{"compound": "Ag4Ta3NbO12", "space_group": "Im-3m", "method": "PBEsol", "bulk modulus [GPa]": 218}
{"compound": "GdPt2Si2(100) surface", "space_group": "P4/nmm, #129", "system": "d_slab = 6.3 Å", "method": "HSEsol", "density of states within about 0.2 eV of the Fermi level [states/eV per atom]": 0.453, "spin polarisation near the Fermi level [%]": -2.96, "largest spin moment on one atom [μB]": 7.212}
{"compound": "Sn8As6SeS", "space_group": "Immm", "method": "HSE06", "remark": "doubtful: it includes the strain energy of another functional's geometry", "energy of mixing from Sn4As3S and Sn4As3Se in the Cmmm structure [meV/atom]": 1.010}
{"compound": "AsSn3Te2", "space_group": "P-1, #2", "system": "Cl_Te center, 1 out of 12", "method": "r²SCAN", "remark": "doubtful: it includes the strain energy of another functional's geometry", "substitution energy [eV]": -0.95}